1. ThZn$_2$ (space group P6/mmm): r2SCAN+rVV10 magnetic moment 0.00 μ_B/atom
2. Zn8NiTa15N32 (space group C2): r2SCANh magnetic moment 0.00 μ_B/atom
3. Yb (space group Fm$\bar{3}$m): r²SCAN magnetic moment 0.00 μ_B/atom
4. LaCu$_4$Ag (space group Cmmm): r²SCAN magnetic moment 0.00 μ_B/atom
5. PrMg (space group Pm-3m): r²SCAN (remark: 4f moments left out) magnetic moment 0.00 μ_B/atom
6. V(SH)S (space group P2$_1$/m): r²SCAN (remark: the magnetic order is undecided) magnetic moment 0.00 μ_B/atom
7. Cd$_8$Ga$_8$AsP$_7$S$_8$ (space group P1): r2SCANh magnetic moment 0.00 μ_B/atom
8. RaGe$_2$O$_5$ (space group Cmce): HSE magnetic moment 0.00 μ_B/atom
9. CsInI2 (space group P21/c): r2SCAN+rVV10 magnetic moment 0.00 μ_B/atom
10. CaAl$_2$P$_2$ (space group R$\bar{3}$m): HSE magnetic moment 0.00 μ_B/atom
11. Y3N2 (space group P-3m1): r2SCAN+D4 magnetic moment 0.00 μ_B/atom
12. TaSi$_{31}$ (space group Cm): r²SCAN (remark: the magnetic order is undecided) magnetic moment 0.03 μ_B/atom
13. Np$_2$Ir$_3$Ga (space group P6$_3$/mmc): r²SCAN magnetic moment 0.00 μ_B/atom
14. Ba$_8$Sr$_7$NdBi$_8$In$_8$O$_{48}$ (space group P1): GGA-PBEsol (remark: 4f moments left out) magnetic moment 0.00 μ_B/atom
15. Ba$_3$SnN (space group P4/mmm): r²SCAN (remark: the magnetic order is undecided) magnetic moment 0.16 μ_B/atom
16. La$_2$MgRu$_2$ (space group P4/mbm): r²SCAN magnetic moment 0.00 μ_B/atom
17. LaPr$_3$ (space group I4/mmm): r²SCAN (remark: 4f moments left out) magnetic moment 0.00 μ_B/atom
18. ZrTi$_4$N$_6$ (space group Cmcm): r²SCAN magnetic moment 0.00 μ_B/atom
19. NaTiTaSi2O8(SO4) (space group Cc): r²SCAN magnetic moment 0.00 μ_B/atom
20. ordered Ba$_{0.5}$Sr$_{0.5}$O$_2$ (space group C2/m): r²SCAN magnetic moment 0.00 μ_B/atom
21. Mn2Ni5Ge (space group Pbam): r²SCAN magnetic moment 1.28 μ_B/atom
22. Pb5Sb3O12F (space group P63/m): r²SCAN magnetic moment 0.00 μ_B/atom
23. Fe17Ni12 (space group I-43m): r²SCAN magnetic moment 1.99 μ_B/atom
24. KBaIr (space group P4/nmm): r²SCAN (remark: the magnetic order is undecided) magnetic moment 0.17 μ_B/atom